Simulation summary

With r²SCAN on r²SCAN+rVV10 geometries, we obtain for intact adsorbed aniline on aminated m-HfO2(001) surface with bridging NH2 and bridging OH coverages of 3.8 and 3.8 nm⁻², respectively (coverage 0.95 per nm²) (remark: the surface is metastable, as it has a lower form) a ΔVL on adsorption with respect to the adsorbate-free substrate of -0.32 eV. With r²SCAN on r²SCAN+rVV10 geometries, we obtain for the adsorbed product of the step Zr-O-H* + HfCl4 → Zr-O-HfCl3* + HCl (earlier: ZrCl4 binds at O-H and loses Cl as HCl, then H2O replaces the grafted group's Cl with OH, releasing HCl (three times)) on α-cristobalite SiO2(101) with 4.9 single silanols per nm² (coverage 0.61 per nm²) (remark: the product may have lower forms) a ΔVL on adsorption with respect to the adsorbate-free substrate of -0.05 eV. Calculations on reacted Si(OEt)4 (split into C6H15O3Si (on Si) and C2H5O (on Si)) on pristine p(2×2)-reconstructed Si(100) with buckled dimers (coverage 0.85 per nm²) with r²SCAN on r²SCAN+rVV10 geometries (remark: other products may be lower) yield a ΔVL on adsorption with respect to the adsorbate-free substrate of -1.52 eV. With r²SCAN on r²SCAN+rVV10 geometries, we obtain for the adsorbed product of the step O-Hf(NEtMe)3* + H2O → O-Hf(NEtMe)2(OH)* + HNEtMe (earlier: Hf(NEtMe)4 binds at O-H and loses NEtMe as HNEtMe) on α-Al2O3 (0001) (hydroxylated, bridging OH: 15.3 nm⁻²) (coverage 0.73 per nm²) (remark: the product may have lower forms) a ΔVL on adsorption with respect to the adsorbate-free substrate of 0.49 eV. With r²SCAN on r²SCAN+rVV10 geometries, we obtain for the adsorbed product of the step N-H* + AlCl3 → N-AlCl2* + HCl on β-Si3N4(0001) slab terminated by 6.0 NH2 and 6.0 NH per square nanometer of surface (coverage 0.67 per nm²) (remark: the product may have lower forms) a ΔVL on adsorption with respect to the adsorbate-free substrate of 0.90 eV. Calculations on intact adsorbed TaCl5 on non-crystalline InGaZnO4 carrying 6.9 OH per nm² of surface (coverage 0.86 per nm²) with r²SCAN on r²SCAN+rVV10 geometries (remark: one small patch, and a learned potential made the glass; the surface is metastable, as it has a lower form; at best metastable, as a reacted form is lower; a bond of the surface opens) yield a ΔVL on adsorption with respect to the adsorbate-free substrate of 1.29 eV.